Simulation summary

Compound  Space group  System  Theory  Remark  Ionization potential [eV]  experiment
LuNbO4  P2/c  (001) surface, 5.2 Å film  PBE  -  7.37  -
Ga2TeSe  -  sheet  HSE06@PBE  doubtful  5.95  -
AsGa₅NP₃(100) surface  Imm2  5.6 Å thick layer  optB88-vdW  -  5.12  -
Ge₃Si₂Sn(100) surface  I4̄m2  film thickness: 6.1 Å, termination: H  PBE0@PBE  -  5.18  -
marcasite-type OsP₂(010) surface  -  14.7 Å thick layer  PBEsol  -  5.44  -
hexagonal Na₃Sb(0001) surface  -  19.1 Å thick layer  PBE  -  2.84  Na3Sb (P63/mmc): ionisation energy = 3.1 eV (film, effective photoemission threshold of photocathode)
CaH₂O₂  P3̄m1  two-dimensional structure, 3 layers thick  PBE+D3(BJ)  -  4.80  -
SrCa₃O₄ (strontium calcium oxide)  R3̄m  (112̄0) facet, 6.9 Å thick layer  PBE  -  3.49  -
Cu₂InAlO₄ (copper indium aluminum oxide)  P3̄m1  (101̄0) facet, 13.5 Å thick layer  HSE06+D4  -  5.61  -
antifluorite GeMg₂(111) surface  Fm3̄m  3.7 Å thick layer  PBEsol+D3(BJ)  -  2.99  -
AsGaInSb(112̄0) surface  R3m  6.6 Å thick layer  PBE  -  4.77  -
CdSSeZn(112̄0) surface  R3m  6.0 Å thick layer  PBEsol  -  5.82  -
PtS₂Se₂Sn  Pm  two-dimensional structure, 2 layers thick  rev-vdW-DF2  doubtful  6.20  -
MoS₂Se₂W  Cm  two-dimensional structure, 2 layers thick  PBEsol  doubtful  4.68  -
MoSeTe  P3̄m1  two-dimensional structure, 1 ML  HSE06@PBE  doubtful  5.60  -
InAlN₂ (indium aluminum nitride)  -  slab model of the (010) surface, slab thickness of about 12 Å, surface indexed in the ordered cell  PBEsol  -  5.22  -